First-principles data

[r²SCAN] trigonal K2Lu3Zn6Ge4 (space group No. 164): ratio of the second-smallest to the smallest plasma frequency = 12.2
[r²SCAN] KTiS2 (space group P63/mmc): ratio of the second-smallest to the smallest plasma frequency = 6.1
[r²SCAN] trigonal Ca3Hg4Po (space group No. 164): ratio of the second-smallest to the smallest plasma frequency = 12.8
[r²SCAN+rVV10] CsZr2Se4 (space group P21/m): ratio of the second-smallest to the smallest plasma frequency = 10.0
[r²SCAN] hexagonal Na6SnAs (space group No. 187): ratio of the second-smallest to the smallest plasma frequency = 7.3
[r²SCAN] Cs2Nb3Sn5Br (space group P-3m1): ratio of the second-smallest to the smallest plasma frequency = 12.3